Simulation summary

At the r2SCAN+rVV10 level, AgSn2Bi3 [#166] shows a V/N of 32.3 Å^3/atom.
According to r2SCAN+rVV10, LaCr3As3 [#62] has a V/N of 20.8 Å^3/atom.
According to DFT-r2SCAN, ZnAl2Si2 [#164] has a V/N of 17.9 Å^3/atom.
At the DFT-r2SCAN level, Hf3TiN5 [#12] shows a V/N of 12.1 Å^3/atom.